Computed values

Formula & Symmetry & Case & Theory & Result \\
\hline
Cm$_{6}$NiSb$_{2}$ & #189 & - & r2SCAN & maximum magnetic moment on an individual atom 7.29 μB; saturation magnetization 2.17 T; magnitude of the spin polarisation P at the Fermi energy 13 %; E(lowest non-FM order) − E(FM) 45 meV per magnetic atom \\
AuSn$_{5}$Ge & #156 & - & r2SCAN & formation enthalpy 0.03 eV/atom \\
YHfSnN$_{3}$ & #129 & - & r2SCAN+rVV10 & cell volume per atom 14.5 Å^3/atom \\
AlSiTe$_{3}$ & #162 & - & r2SCAN+rVV10 & net spin moment 0.00 μB/atom \\
TiMnAuP & #25 & - & r2SCAN+rVV10 & mass density 8.61 g/cm^3; E$_{compound}$ − E$_{competing}$ phases 66 meV/atom; atomisation energy per atom 4.72 eV/atom; DOS at the Fermi level 0.53 per eV per atom \\
NaGdCr$_{4}$S$_{8}$ & #31 & - & HSE06 & calculated E$_{g}$^dir 1.43 eV \\
SrCu$_{3}$O$_{4}$ & #223 & - & r2SCAN+U & maximum magnetic moment on an individual atom 0.58 μB; saturation magnetization 0.00 T; E(lowest non-FM order) − E(FM) -69 meV per magnetic atom \\
NaMgIrH$_{6}$ & #216 & - & r2SCAN & net spin moment 0.00 μB/atom \\
Sr$_{2}$LaSi & #62 & - & r2SCAN & formation enthalpy -0.29 eV/atom \\
LaAg$_{3}$Sb$_{2}$ & #129 & - & r2SCAN+rVV10 & mass density 8.40 g/cm^3; E$_{compound}$ − E$_{competing}$ phases 11 meV/atom; atomisation energy per atom 3.78 eV/atom; DOS at the Fermi level 0.22 per eV per atom \\
D019 WCo$_{3}$ & #194 & - & r2SCAN & net spin moment 0.00 μB/atom \\
LaVF$_{7}$ & #14 & - & r2SCAN+U+rVV10 & formation enthalpy -3.65 eV/atom \\
BaAu$_{2}$Ge & #122 & - & r2SCAN+rVV10 & net spin moment 0.00 μB/atom \\
MnFeCo2Al4 & Imm2 & (001) surface & r2SCAN & surface energy per unit area 1.96 J m-2 \\
Zr$_{4}$VMn$_{6}$Si & #164 & - & r2SCAN & bulk modulus B$_{0}$ 91 GPa \\
CaPt$_{3}$P$_{2}$F$_{2}$ & #12 & ISPIN = 1 & r2SCAN & cell volume per atom 15.9 Å^3/atom \\
Cs$_{8}$Na$_{2}$Pb$_{2}$(N$_{3}$)S$_{6}$ & #2 & - & r2SCAN & formation enthalpy -0.96 eV/atom \\
In$_{2}$CrTe$_{6}$ & #12 & - & r2SCAN+rVV10 & mass density 5.87 g/cm^3; E$_{compound}$ − E$_{competing}$ phases 131 meV/atom; atomisation energy per atom 2.91 eV/atom; DOS at the Fermi level 0.18 per eV per atom \\
WFe & #65 & - & r2SCAN with spin-orbit coupling in second variation & r2SCAN m$_{orb}$ at the site with the largest local moment 0.058 μB \\
FeCoIr$_{2}$ & #119 & (213) facet & r2SCAN & surface energy per unit area 2.36 J m-2 \\
Ni18AlO38 & P-3 & - & r2SCAN & net spin moment 0.00 μB/atom \\
beta-B$_{2}$O$_{3}$ & - & - & G0W0 with the Bethe-Salpeter equation (from r2SCAN) & G0W0-BSE energy of the first direct exciton 11.39 eV; calculated exciton binding energy included in the optical gap 1.13 eV \\
La2NiIrO6 & P21/c & - & r2SCAN+U & rigidity modulus 55 GPa; E-modulus 150 GPa \\
Sr$_{2}$La$_{2}$FeTi$_{3}$SiN$_{7}$ & #11 & double counting: fixed, bands: pbesol, kelvin: 600 & PBEsol+DMFT at 600 K with a fixed double counting, paramagnetic & paramagnetic DMFT band gap 0.0 eV; DMFT mass enhancement 2.35; Sommerfeld constant per formula unit calculated within DMFT 23.3 mJ/(mol K²); largest persistent on-site moment along one axis in the paramagnetic DMFT solution 1.11 μB; largest equal-time local moment ⟨m_z²⟩^(1/2) from dynamical mean-field theory (DMFT) 2.00 μB \\